Computed values

We ran LDA on the (110) surface of Pt5Al (P4/mmm) (5.9 Å film) and found that its density of states within about 0.2 eV of the Fermi level is 1.194 states/eV per atom.

When Mg2LaPd (Cmcm) is calculated with PBEsol, the density of states within about 0.2 eV of the Fermi level is 0.593 states/eV per atom.